Calculated properties

Within r²SCAN+rVV10, a single Al adatom at an A step (with a square microfacet) of Re(0001) is found to have a shortest distance to an Re atom at the bottom of the step of 2.63 angstrom and a magnitude of the Hirshfeld spin moment at the step's foot of 0.00 Bohr magnetons. gaseous FeH2(CO) (name: carbonyldihydridoiron) was studied in binary-encounter-Bethe (BEB) theory on G0W0 levels//ωB97X-D3(BJ) (remark: not checked against measurements; a ground state's spin is unsure), where its σ_max (total electron-impact ionization) equals 7.60 Å² and its peak position of the electron-impact ionization cross section equals 88 eV. Within RPBE//rev-vdW-DF2, an adlayer of SiCl on Si/Ti-terminated Ti5Si3(0001) (1.44 nm² cell) (remark: not checked against measurements; at best metastable in rev-vdW-DF2) is found to have an adsorbate formation energy, averaged over all adsorbates at 6.9/nm², with respect to SiH4(g), HCl(g) and H2(g) of -0.84 eV and an adsorbate formation energy, averaged over all adsorbates at 9.0/nm², with respect to SiH4(g), HCl(g) and H2(g) of -0.67 eV. Within DD-r²SCAN + one-dimensional multiphonon theory with HSE06 coupling, an Os atom occupying an In lattice site in bixbyite In2O3 (on the In site with 6 O neighbours at a mean 2.18 Å, net spin 2 μB at charge +3 and 3 μB at charge +2, in a metastable form at charge +3) (remark: from an extrapolated curve; other routes probably dominate; such values missed their lab check badly, and real capture can be far faster) is found to have an electron-capture cross section of the +3 charge state at 300 K, direct multiphonon process of 5.2e-24 cm². An ordered monolayer of the alkyne C10H18 (C-H* + R-C≡CH → C-CH=CHR*, R = octyl) on diamond(111), with one H on each top C atom (4.56 molecules per nm², 1 per cell) was studied in BEEF-vdW on rev-vdW-DF2 geometries (remark: not checked against measurements), where its average reaction energy per adsorbate (uncoated surface and gas as reference, negative = favourable) equals -1.42 eV. the WF6* → WF5* + F* step on Si-terminated t-WSi2(112) at a CH3 precoverage of 4.8 nm⁻² (1.24 nm² cell) was studied in harmonic transition-state theory on optB88-vdW//rev-vdW-DF2 (remark: the same calculation in rev-vdW-DF2 missed its lab check on clean surfaces' barriers; the layer rearranges into a higher form than its reference, and a lower one may exist; DFT didn't follow the whole path; may be too fast, as any rise to the separated fragments isn't counted), where its log10(k_f/s⁻¹) at 200 °C equals -4.4, its log10(k_f/s⁻¹) at 300 °C equals -1.5, its log10(k_f/s⁻¹) at 400 °C equals 0.6 and its base-10 logarithm of the reaction probability per incident gas molecule at 300 °C, if not blocked by the layer equals -11.2. Within LAK on r²SCAN+rVV10 geometries, 2H-WS2 (P63/mmc) with Zr on 4.17% of the W sites (7.7×10²⁰ cm⁻³) (bulk layered crystal, periodic array of neutral dopants, at the undoped r2SCAN+rVV10 lattice, no spin-orbit coupling) (remark: not checked against measurements; its carriers just fill a band of the ordered array, and might be free in a random alloy) is found to have an energy of the conduction-band valley at fractional position 0.25 along the K→H line relative to the conduction-band minimum, undoped host of 0.163 eV and a change on doping in the energy of the conduction valley at 0.25 of the way from K to H relative to the band edge of 0.033 eV. Within DFT-HSE06, a Si dangling bond (backed by two Si and one Ge, a centre of the Pb family) with B in place of the Si near the interface of SiO2 on fully strained Si0.75Ge0.25(001) (a_∥ = a_Si) (0.9 Å into the Si0.75Ge0.25 from interface 1) (remark: one site in one model; not checked against measurements) is found to have a passivation reaction energy (negative if exothermic) exchanging atoms with α-rhombohedral B and Si (Fermi level at mid-gap of Si0.75Ge0.25) of 0.05 eV. the reaction Hf(MeCp)* → Hf* + (MeCp)* on Si-terminated HfSi(210) (axes b < c < a) was studied in harmonic transition-state theory on r²SCAN+rVV10//rev-vdW-DF2 (remark: the same calculation in rev-vdW-DF2 missed its lab check on barriers; a much lower path may exist), where its log10(k_f/s⁻¹) at 200 °C equals -11.3, its log10(k_f/s⁻¹) at 300 °C equals -7.1, its log10(k_f/s⁻¹) at 400 °C equals -4.1 and its log₁₀(k_−1/s⁻¹), reverse step, per site with θ = 1 for each reacting adsorbate, T = 300 °C equals 9.5. The etch step Cl2(g) → Cl (on a further Si and its neighbour Si) + Cl (on the site's own Si), with the surface's Si-Si parted (the first reaction of Cl2 near the Si-Si chain bond of (*Si)(*SiF)2SiF) on slab of Si(110) whose top-layer atoms are each capped with one F (1.25 nm² cell) was studied in rev-vdW-DF2//r²SCAN+rVV10 (remark: r2SCAN+rVV10 missed its lab check on barriers; a higher saddle may lie on the way; another bond may react more easily), where its activation energy E_a with respect to the adsorbed reactant state equals 0.70 eV, its relative TS energy (separated reactants = 0) equals 0.47 eV, its energy barrier for the reverse reaction equals 1.40 eV and its overall activation barrier ΔE‡ (largest uphill difference between any state and a subsequent one) equals 0.70 eV. Within DFT-r2SCAN, the P interstitial in 3C-SiC [F-43m, No. 216] (charge +1) is found to have a minimum phosphorus–carbon separation r_min of 1.83 angstrom, a P–C stretching force constant for the nearest C atom of 5.8 eV/Å², a shortest P–Si distance around P (×2) of 2.14 angstrom, a P–Si stretching force constant for the 2 nearest Si neighbors of 15.0 eV/Å², a P–Si distance (3rd to 4th nearest Si atoms) of 2.28 angstrom and a P–Si bond-stretching force constant k (3rd–4th closest Si atoms) of 6.6 eV/Å². Interstitial I in TiAl3 [I4/mmm] (most stable site, I takes a site of Al and pushes that atom out, I next to 4 Ti and 8 Al, host Al displaced off the lattice sites, I taken from I2 gas) was studied in DFT-r2SCAN (remark: not checked against measurements; the lowest interstitial has a host atom off its site, which may take a high barrier to reach; a lower, broken-up form of the interstitial isn't counted), where its energy of solution ΔE_sol (ZPE not included) equals 5.14 eV and its heat of solution with zero-point correction equals 5.16 eV. Within DFT-r2SCAN, a Ga atom (bonded to 4 O; 3.50 Å from the defect) at an O vacancy holding one H (charge +1; as H on metal; the missing O was bonded to 1 In and 2 Ga; nearest metals Ga at 1.6 Å, In at 2.5 Å, Ga at 2.8 Å, Ga at 2.8 Å and In at 3.2 Å) in amorphous In-Ga-Zn oxide (In:Ga:Zn = 2:3:1) (remark: not checked against measurements; a learned potential made the glass; includes a lasting rearrangement of the glass; without the cell's charged background, about 0.2 eV higher per unit of positive charge; with the core hole its sign may differ) is found to have a Ga 1s binding energy shift without final-state effects, relative to the Ga average in the defect-free film of 0.21 eV and an initial-state Ga 1s core-level binding energy shift relative to the same atom in the defect-free structure of 0.18 eV. Within DD-RSH-CAM, the Pt interstitial in ordered In0.25Al0.75As [P-43m, No. 215] (an ordered alloy) (remark: a lower state may be missing; a charge may not be stable; this method missed its lab check) is found to have a lowest stable charge state q of -1 e. Within LAK on r²SCAN geometries, a Zn atom (bonded to 4 O; 2.24 Å from the defect) at an O vacancy with one H 2.7 Å away (charge -1; as H on metal; the missing O was bonded to 1 In and 3 Zn; the metals nearest to the vacant site are Zn at 1.6 Å, Zn at 1.8 Å, In at 2.0 Å, Zn at 2.2 Å and Zn at 3.1 Å) in non-crystalline In–Ga–Zn oxide with [In]:[Ga]:[Zn] = 5:1:6 (remark: such values missed their lab check; a learned potential made the glass; it may ionize in a larger cell; metals trap two of the electrons, and in HSE06 such forms are almost never as stable as charge +1) is found to have a ⁶⁷Zn quadrupolar coupling constant C_Q of -28.8 MHz. Within r²SCAN+rVV10 on r²SCAN geometries, an extra Co atom in amorphous SrTiO3 (charge 0, mean over cells) (remark: not checked against measurements; a learned potential made the glass; charge or spin leaves the guest in some cells) is found to have a migration energy barrier to a distance of 10 Å, referenced to the lowest site of 1.62 eV.